DFT results

| crystal | symmetry | case | theory | remark | density of states within about 0.2 eV of the Fermi energy [states/eV per atom] |
|---|---|---|---|---|---|
| MoPdTa2 | P4/mmm, No. 123 | (110) face, 4.6 Å film | HSEsol | - | 0.780 |
| Al4Co3Cu | P2/m, No. 10 | (110) face, 11.5 Å film | AM05 | - | 0.629 |
| AgAuCaSr | F-43m, No. 216 | (110) face, 7.9 Å film | MS0 | - | 0.645 |
| AuBa2Cu | Fm-3m, No. 225 | (110) face, 11.0 Å film | r²SCAN | doubtful | 1.054 |
| AlMoNi2 | P4/mmm, No. 123 | (110) face, 3.8 Å film | r²SCAN | - | 0.803 |
| Al3Co | P63/mmc, No. 194 | (0001) face, 7.5 Å film | PBEsol | - | 0.620 |
| YNi2Zn4 | - | (100) film, about 10 Å thick (on the ordered crystal's own axes) | LDA | - | 0.569 |
| ScGeSe | P4/nmm | (100) surface, 5.5 Å film | N12 | doubtful | 0.375 |
| C4NbSi2W | P3m1, No. 156 | (11-20) face, 4.7 Å film | vdW-DF2 | - | 0.238 |
| Ag5Al3 | - | (100) slab, about 9 Å thick ({103} on the underlying tetragonal axes), with Pd for the outermost Ag | HSE12 | doubtful | 0.263 |
| Zr3NbC2N2 | R-3m | (11-20) surface, 8.1 Å film | vdW-DF | - | 0.407 |
| In2Mg | Cm, No. 8 | (010) face, 8.4 Å film | HSE06 | doubtful | 0.353 |